DFT results

* low-density a-InGaZnO4 model with ρ = 5.24 g·cm⁻³, Ga atom (bonded to 4 O; 3.75 Å from the defect) at interstitial H (charge -1; as H on metal; nearest metals In at 1.9 Å, In at 2.1 Å, Ga at 3.1 Å, Ga at 3.1 Å and Zn at 3.4 Å): r²SCAN (remark: not checked against measurements; a learned potential made the glass; usually not the lowest form at this charge; without the cell's charged background, about 0.2 eV higher per unit of positive charge; with the core hole its sign may differ) initial-state gallium 1s core-electron binding energy minus its mean value in the film without defects 0.23 eV, initial-state contribution to the Ga 1s binding energy shift, referenced to the same atom with no defect present 0.06 eV